| crystal | symmetry | functional | remark | mixing enthalpy with respect to I4/mcm BaZrO3 and I4/mcm CaZrO3 [meV/atom] |
|---|---|---|---|---|
| Ba3CaZr4O12 | P-42m | DFT-LDA | doubtful: it includes the strain energy of another functional's geometry | 20.62 |